Computed values

crystal & space group & case & theory & result \\
\hline
Al3Zn3Ag5 & R3m & start: r²SCAN & G0W0@r2SCAN & hot-electron lifetime at 2 eV (G0W0) 16.1 fs; G0W0 electron inelastic mean free path at 2 eV 15.5 nm; G0W0 hole lifetime at 2 eV 13.1 fs; inelastic mean free path (IMFP) of 2 eV holes from G₀W₀ 12.8 nm; G0W0 electron inelastic mean free path at 5 eV 3.9 nm \\
Ag4CdSn & F-43m & - & G0W0@r2SCAN & hot-electron lifetime at 2 eV (G0W0) 10.9 fs; G0W0 electron inelastic mean free path at 2 eV 12.5 nm; G0W0 electron inelastic mean free path at 5 eV 2.9 nm; G0W0 hole lifetime at 2 eV 10.7 fs; inelastic mean free path (IMFP) of 2 eV holes from G₀W₀ 9.4 nm \\
Bi3Zr5S & P63/mcm & start: r²SCAN & G0W0@r2SCAN & hot-electron lifetime at 2 eV (G0W0) 5.9 fs; G0W0 electron inelastic mean free path at 2 eV 1.3 nm; G0W0 hole lifetime at 2 eV 6.5 fs; inelastic mean free path (IMFP) of 2 eV holes from G₀W₀ 1.3 nm; G0W0 electron inelastic mean free path at 5 eV 0.4 nm \\
AcBaH4 & P4/mmm & - & G0W0@r2SCAN & hot-electron lifetime at 2 eV (G0W0) 2.7 fs; G0W0 electron inelastic mean free path at 2 eV 1.0 nm; G0W0 electron inelastic mean free path at 5 eV 0.5 nm \\